Computed values

formula	symmetry	system	theory	result
ordered Ta₀.₁₂₅Nb₀.₈₇₅	P4/mmm	-	r2SCAN	electronic DOS in a window of about ±0.2 eV centered on the Fermi energy 1.462 states/eV per atom
CuPb₂P₃	Imm2	-	LDA	electronic DOS in a window of about ±0.2 eV centered on the Fermi energy 0.186 states/eV per atom
Zr₃N₂	R3̄m	+2.4% uniaxial strain along [1-100]	HSEsol	electronic DOS in a window of about ±0.2 eV centered on the Fermi energy 0.315 states/eV per atom; ΔE vs. the undeformed cell 8.818 meV atom⁻¹; longitudinal stress in uniaxial tension (+) or compression (−) 8.242 GPa
Sr₂CuO₃	Immm	+2% biaxial strain in the (010) plane, other dimensions held	PBEsol	electronic DOS in a window of about ±0.2 eV centered on the Fermi energy 0.121 states/eV per atom; ΔE vs. the undeformed cell 8.354 meV atom⁻¹; mean in-plane stress (negative in compression) 4.474 GPa
WAu₅	Cmmm	on the lattice of WIr5	LDA	electronic DOS in a window of about ±0.2 eV centered on the Fermi energy 0.914 states/eV per atom
BaCo₂GeP	I4mm	-	WC	electronic DOS in a window of about ±0.2 eV centered on the Fermi energy 0.565 states/eV per atom
MgAu₅	P6̄2m	-	r2SCAN	electronic DOS in a window of about ±0.2 eV centered on the Fermi energy 0.264 states/eV per atom
Fe3Cu4Ga	P4/mmm	-	PBEsol	electronic DOS in a window of about ±0.2 eV centered on the Fermi energy 0.652 states/eV per atom; spin polarization around the Fermi energy -53.62 %; Hill-averaged shear modulus GH 67.46 GPa; Young's modulus E in the Hill approximation 178.7 GPa; c11 212.1 GPa; c12 149.3 GPa